Computed values

crystal; symmetry; system; functional; remark; result
orthorhombic LaCo4Al; Cmmm, #65; -; GGA-PBEsol; -; mean atomic volume 14 A^3/atom
rhombohedral Ca4ZnSe5; R-3m, #166; -; PBE0; -; calculated direct gap Eg,dir 3.602 eV
tetragonal AgIn2AsSe2; I-4m2, #119; -; optB88-vdW; -; mean atomic volume 30 A^3/atom
monoclinic H4SnAs2F2; C2/m, #12; -; GGA-PBEsol; -; calculated direct gap Eg,dir 0.564 eV
rhombohedral BaPbI; R-3m, #166; +1% [11-20] uniaxial strain; rev-vdW-DF2; -; mean atomic volume 46 A^3/atom
trigonal SrCaPt2Ga2; P-3m1, #164; -; r²SCAN+SOC; -; E_f -0.9 eV atom⁻¹
Sr2SeTe; R-3m; -; SG4; -; E_f -1.8 eV atom⁻¹
tetragonal MgGeAs2; I-42d, #122; -; r²SCAN; -; "a 5.957 Å; unit-cell edge length c 11.11 Å; crystal density 4.158 g/cm³; average nearest-neighbor distance 2.482 Å; Ge–neighbour distance averaged over the 4 closest atoms 2.439 Å"
cubic Fr2LuAgBr6; Fm-3m, #225; -; AM05; doubtful: it includes the strain energy of another functional's geometry; E_f -1.5 eV atom⁻¹
hexagonal Ti4CuAlN2; P-6m2, #187; -; r²SCAN; -; E_f -1.2 eV atom⁻¹
monoclinic Ge2PtS6; C2/m, #12; -; rev-vdW-DF2; doubtful: it includes the strain energy of another functional's geometry; E_f -0.4 eV atom⁻¹
tetragonal KBaSF; P4/nmm, #129; -; r²SCAN; -; calculated direct gap Eg,dir 3.070 eV
trigonal In3AlAs4; P3m1, #156; -; PET-OMAD-S (machine-learned potential); without LO-TO splitting; highest Γ-point phonon frequency 339 1/cm
orthorhombic SnSi4C5; Imm2, #44; -; PET-OMAD-S (machine-learned potential); -; E_f 0.0 eV atom⁻¹
rhombohedral KN3; R-3m, #166; -; mBJ; doubtful; mh* (harmonic average over directions) 3.930 m_0
triclinic AlInTeS5; P1, #1; keeping the InGaTeS5 lattice; HSE; -; calculated bandgap 3.1 eV